DFT results

At the HSE06 level, Mo2Ta5 [C2/m, monoclinic] shows a formation energy of -0.17 eV/atom.

At the r²SCAN level, K2TeCl4Br2 [I4/mmm] shows a mean electron effective mass of 0.51 m_e.

At the BEEF-vdW level, MoSTe [P3m1, trigonal] shows a density of states within about 0.2 eV of the Fermi level of 0.356 states/eV per atom.

According to r²SCAN, Sn2NbS5Se [P3m1, trigonal] has a density of states within about 0.2 eV of the Fermi level of 0.261 states/eV per atom.

At the LDA level, TaRbBr6 [R-3m, rhombohedral] (remark: doubtful: the result may owe much to the strain of another method's geometry) shows a computed band gap of 1.79 eV.

According to LDA, CoFe4 [C2/m, monoclinic] has a net magnetic moment of 2.20 μB/atom.

According to rVV10, Pd2Te3 [R-3m, rhombohedral] has a density of states within about 0.2 eV of the Fermi level of 0.564 states/eV per atom, a shear modulus (Hill average) of 21.06 GPa, a Young's modulus (Hill average) of 56.97 GPa, an elastic constant C11 of 95.84 GPa, an elastic constant C12 of 52.23 GPa and an elastic constant C13 of 53.71 GPa.

According to LDA, Cu4PdCa5 [P4/mmm, tetragonal] (on the lattice of Ca5PdAg4) has a density of states within about 0.2 eV of the Fermi level of 0.633 states/eV per atom.